Calculated properties

Compound & System & Theory & Remark & Result \\
\hline
W at the Σ5 (310)[001] symmetric tilt grain boundary in fcc Cu & one solute atom per 0.81 nm² & r2SCAN & only its sign was checked against measurements & Rice-Wang change in the work of separation per solute atom (negative if embrittling) (solute at its most stable site on either fracture surface) 0.32 eV; change in the work of separation per area (solute at its most stable site on either fracture surface) 0.06 J/m² \\
P substituting for Al at the coincidence interface of Al-terminated θ-CuAl2(001) with two sheets of graphene & one solute atom per 1.08 nm², matched at 3:20 surface cells, rotated by 15°, graphene strained by 3.5% and -0.4% & RPBE+D4 & the same calculation in r2SCAN missed its lab check; an idealized interface, with no sites tried inside the graphene & Rice-Wang change in the work of separation per solute atom (negative if embrittling) (solute on the CuAl2 fracture surface) 0.00 eV \\
interstitial F at the coincidence interface of Al-terminated θ-CuAl2(001) with O-terminated α-quartz SiO2(0001) & interfacial solute density of one atom per 1.08 nm², 3:5 surface cells in coincidence at 15°, SiO$_{2}$ side strained by 3.5% and -0.4% & r2SCAN & this method missed its lab check; an idealized interface, with no sites tried inside the SiO2; the partner has distorted; the conductor would break within itself first; the fracture surfaces are metastable; the bare oxygen-rich face may have a lower form & Rice-Wang change in the work of separation per solute atom (negative if embrittling) (solute on the CuAl2 fracture surface) 0.39 eV; change in the work of separation per area (solute on the CuAl2 fracture surface) 0.06 J/m² \\
Cu on the Si site at the (112)[1$\bar{1}$0] symmetric tilt grain boundary in C11b WSi$_{2}$ & area per solute atom of 0.82 nm² & PBEsol & not checked against measurements & Rice-Wang change in the work of separation per solute atom (negative if embrittling) (solute at its most stable site on either fracture surface) 0.66 eV \\
Cl_Co substitutional defect at the Σ5 (310)[001] symmetric tilt GB in CoSi$_{2}$ (fluorite) & area per solute atom of 0.89 nm² & r2SCAN & not checked against measurements; the host has moments that may be an artifact; the fracture surfaces are metastable & Rice-Wang change in the work of separation per solute atom (negative if embrittling) (solute left where the cleavage finds it) -4.81 eV; change in the work of separation per area (solute left where the cleavage finds it) -0.86 J/m²; free-surface segregation energy from a substitutional site in bulk CoSi2 (negative if bound) (solute left where the cleavage finds it) -5.56 eV \\
Si at the coincidence interface of Rh(111) with β-Si3N4(0001) & one solute atom per 1.56 nm², matched at 25:3 surface cells, rotated by 30°, Si3N4 strained by 2% and 2% & r2SCAN & this method missed its lab check; an idealized interface, with no sites tried inside the Si3N4; the host has moments that may be an artifact & Rice-Wang change in the work of separation per solute atom (negative if embrittling) (solute on the Rh fracture surface) 0.27 eV; change in the work of separation per area (solute on the Rh fracture surface) 0.03 J/m² \\
Al solute at the Σ9(221)[1$\bar{1}$0] STGB in fcc Ir & area per solute atom of 0.89 nm² & PBEsol & only its sign in r2SCAN was checked against measurements & Rice-Wang change in the work of separation per solute atom (negative if embrittling) (solute at its most stable site on either fracture surface) -0.79 eV \\
Ag at the Ta-terminated Cu(111)/B1-TaN(111) coincidence interface & interfacial solute density of one atom per 0.72 nm², 13:9 surface cells in coincidence at 13.9°, TaN side strained by -2.3% and -2.3% & PBEsol & the same calculation in r2SCAN missed its lab check; an idealized interface, with no sites tried inside the TaN; the partner has distorted; the conductor would break within itself first & Rice-Wang change in the work of separation per solute atom (negative if embrittling) (solute on the Cu fracture surface) -0.39 eV \\
S_Si substitutional defect at the coincidence-site interface of tetragonal-phase WSi$_{2}$(110) and Ta-terminated WC-structured TaN(0001) & interfacial solute density of one atom per 0.71 nm², 4:9 surface cells in coincidence at 0.2°, TaN side strained by 3.1% and 2.3% & RPBE & the same calculation in r2SCAN missed its lab check; an idealized interface, with no sites tried inside the TaN; the conductor would break within itself first & Rice-Wang change in the work of separation per solute atom (negative if embrittling) (solute on the TaN fracture surface) -3.64 eV \\
Al solute at the CSL-matched Cu(111)‖Ru(0001) interface & one solute atom per 0.72 nm², with Ru strained -2.7% and -2.7% to fit a 13:12 surface-cell match at 16.1° rotation & RPBE & the same calculation in r2SCAN missed its lab check; an idealized interface, with no sites tried inside the Ru; the conductor would break within itself first & Rice-Wang change in the work of separation per solute atom (negative if embrittling) (solute on the Ru fracture surface) 0.71 eV \\
Ta at the coincidence interface of Ru(0001) with β-Si3N4(0001) & one solute atom per 1.58 nm², matched at 25:3 surface cells, rotated by 30°, Si3N4 strained by 2.6% and 2.6% & r2SCAN & this method missed its lab check; an idealized interface, with no sites tried inside the Si3N4 & Rice-Wang change in the work of separation per solute atom (negative if embrittling) (solute on the Ru fracture surface) 0.62 eV; change in the work of separation per area (solute on the Ru fracture surface) 0.06 J/m² \\
Cu-for-Al substitution at the Σ5 (310)[001] symmetric tilt grain boundary in NiAl of CsCl type & area per solute atom of 0.78 nm² & RPBE & not checked against measurements & Rice-Wang change in the work of separation per solute atom (negative if embrittling) (solute at its most stable site on either fracture surface) 0.07 eV \\